Simulation summary

compound; system; functional; theoretical bandgap energy [eV]
SnO; nanosheet; PBEsol+D3; 3.0